DFT results

Q: What does r²SCAN give for WRuP (space group Pnma)?
A: The resistivity–mean free path product along the worst axis is 17.1 ×10⁻¹⁶ Ω m².

Q: What does r²SCAN give for Sc4NSe3 (space group Cmmm) (remark: metallic, and in good metals electrons carry most of the heat)?
A: The Wiedemann–Franz electronic thermal conductivity at 300 K is 11 W/(m K), the B/G is 1.53, the longitudinal sound velocity is 6.22 km s⁻¹, the shear wave velocity is 3.68 km s⁻¹, the mean sound velocity v_m is 4.08 km s⁻¹, the T_D is 462 K and the κ_L,min is 1.1 W/(m K).

Q: What does r²SCAN give for LaAgPb (space group P63mc)?
A: The formation energy from the elements is -0.62 eV/atom.

Q: What does r2SCAN+U give for RbMn(NO2)3 (space group R3)?
A: The T_N is 3.3 K, the T_MF is 5.3 K, the Curie-Weiss temperature θ_CW is -7.9 K, the spin-wave bandwidth is 0.59 meV, the max. magnon speed is 0.28 km s⁻¹ and the magnon velocity (minimum) is 0.14 km s⁻¹.